Simulation summary

According to RPBE, the (013) face of AlNi2Y2 in Immm has a CO adsorption energy (RPBE) of -2.52 eV.
According to r²SCAN, Hf15RhC8N8 in P1 has an atomic volume of 12.1 A^3/atom.
According to the study of a molecule's splitting in DFT (r2SCAN, on a path from the gas that only a learned potential relaxed), the (0001) face of DyNd3 in P63/mmc (remark: on (0001)) has a r²SCAN barrier height Eb for dissociative chemisorption of gaseous H2 of 0 eV.
At the QSGW with the vertex level, magnesium boronitride in P4/mmm shows a vertex-corrected QSGW band gap of 2.32 eV and a minimum direct band gap from QSGW with vertex corrections of 2.55 eV.
According to r²SCAN, the (0001) face of Ga3Ti2Zr3 in P63/mcm has an Ead of H using r²SCAN of -1.355 eV.
At the r²SCAN level, Ir6LaSi4 in P-6m2 shows a theoretical density of 14.14 g/cm^3, an energy above the convex hull of competing phases of -9 meV per atom, a cohesive energy of 6.81 eV atom⁻¹ and a total density of states (TDOS) at EF of 0.28 per eV per atom.
According to r2SCAN+U, V3Si2O8 in Pc has a theoretical density of 4.25 g/cm^3 and an energy above the convex hull of competing phases of 26 meV per atom.
According to r²SCAN, Ti5Sb3N in P63/mcm has a bulk modulus of 120 GPa.
At the r²SCAN level, SnSc3N in Pm-3m shows an atomic volume of 17.6 A^3/atom.
At the r2SCAN+D4 level, BiAsSe3 in Pnma shows a theoretical density of 6.35 g/cm^3 and an energy above the convex hull of competing phases of 36 meV per atom.
At the r2SCAN+rVV10 level, Ag2GeS3 in Cmc21 shows an E_f of -0.28 eV atom⁻¹. Measurements on it find a formation enthalpy of -198 kJ/mol (298 K, EMF).
At the an estimate of Ce³⁺'s light (r2SCAN+U ΔSCF and a learned potential's force constants) level, CaRb2H4 in I4/mmm shows an estimated Ce³⁺ Stokes shift of 0.30 eV and an estimated FWHM of each of the two Ce³⁺ emission bands at 300 K of 332 meV.
At the spin-polarised G₀W₀@r2SCAN+U (with r2SCAN+U's spin-orbit coupling added) level, In3VO6 in R-3 (start: r²SCAN+U) shows a SOC-corrected offset of the lowest empty d level above the CBM in one-shot GW starting from r2SCAN+U of 1.34 eV.
According to r²SCAN, Ti5WRe6 in Immm has a modulus of elasticity in shear of 111 GPa and a Young's modulus E of 292 GPa.
At the r2SCAN+rVV10 level, Mo7OsSe16 in P1 shows an E_f of -0.63 eV atom⁻¹.
At the r²SCAN level, Fe13Ge3 in Pm-3m shows a minimum anti-site pair energy of 0.02 eV.
According to HSE06 with spin-orbit coupling, ThCr2Si2-type Pd2SrSb2 in I4/mmm has a spin–orbit lowering of the HSE06 gap Eg of 0.00 eV.
According to r2SCAN+U, neutral Va_{Fe} in FeMgSiO4 olivine (Fe-rich) has a ΔEf of 3.18 eV.
According to r²SCAN, Hf2O(PO4)2 in Cmce has a bulk modulus of 169 GPa.
According to r²SCAN, neutral Va_{Ag} in Ag4TeO5 in C2/c has a ΔM_tot per vacancy of 0.00 μB.
At the r2SCAN+rVV10 level, SrMg5Pt2 in Immm shows an atomic volume of 22.4 A^3/atom.
At the r²SCAN level, zinc blende cadmium monosulfide in F-43m shows a theoretical density of 4.72 g/cm^3, an energy above the convex hull of competing phases of -414 meV per atom and a cohesive energy of 2.82 eV atom⁻¹. In the lab, CdS (F-43m) shows a density of 4.82 g/cm³ (cubic). In the lab, CdS (P63mc) shows a cohesive energy of 128 kcal/mol.
According to r2SCAN+rVV10, Fe3GeTe2 in P63/mmc has a theoretical density of 7.04 g/cm^3, an energy above the convex hull of competing phases of 20 meV per atom, a cohesive energy of 4.04 eV atom⁻¹ and a total density of states (TDOS) at EF of 0.38 per eV per atom. When Fe3GeTe2 (P63/mmc) is measured, the density is 7.3 g/cm³ (hexagonal, calculated from X-ray cell).
According to r²SCAN, LiCaZn2Ge2 in P-3m1 has an atomic volume of 18.3 A^3/atom.